DFT results

vacuum-separated ZrO$_2$ ($\bar{1}$01) slab containing 8 cation layers and constructed from the monoclinic structure (space group P21/c), double-sided H$_2$O adsorption, 1 per side per 35 Å² cell; r2SCAN+rVV10 (remark: not checked against measurements); cation layer 1 effective coordination number (layers numbered from the surface, mean of top and bottom) 5.7; cation layer 2 effective coordination number (layers numbered from the surface, mean of top and bottom) 6.7; cation layer 3 effective coordination number (layers numbered from the surface, mean of top and bottom) 6.7; cation layer 4 effective coordination number (layers numbered from the surface, mean of top and bottom) 6.7
c-HfO$_2$ (111) slab in vacuum (Fm-3m, 4 cation layers), symmetry-restricted, without adsorbates; r2SCAN+rVV10 (remark: not checked against measurements; keeps its phase only while its symmetry is held); cation layer 1 effective coordination number (layers numbered from the surface, mean of top and bottom) 7.0; cation layer 2 effective coordination number (layers numbered from the surface, mean of top and bottom) 8.0
a free-standing (112) film of 10 cation layers cut from tetragonal (P42/nmc) Hf0.5Zr0.5O2, indexed on a 3.6 × 3.6 × 5.2 Å cell, Hf and Zr in alternate planes, bare; r2SCAN+rVV10 (remark: not checked against measurements; it may have no barrier to the lower form; only metastable); cation layer 1 effective coordination number (layers numbered from the surface, mean of top and bottom) 5.2; cation layer 2 effective coordination number (layers numbered from the surface, mean of top and bottom) 5.9; cation layer 3 effective coordination number (layers numbered from the surface, mean of top and bottom) 6.6; cation layer 4 effective coordination number (layers numbered from the surface, mean of top and bottom) 6.4; cation layer 5 effective coordination number (layers numbered from the surface, mean of top and bottom) 6.6